Task: estimate the r²SCAN+U result for Ca<sub>3</sub>Mo<sub>2</sub>O<sub>7</sub> [Cc].
Answer: √⟨u²⟩ per Cartesian component for Ca at 298 K 0.082 Å, √⟨u²⟩ per Cartesian component for Mo at 298 K 0.057 Å and √⟨u²⟩ per Cartesian component for O at 298 K 0.084 Å